crystal	functional	remark	work of separation W_sep [J m⁻²]
tetragonal NbPd3 (001) on monoclinic Gd3BiO3 (100)	r2SCAN+rVV10	this method failed a lab check: work of separation	2.42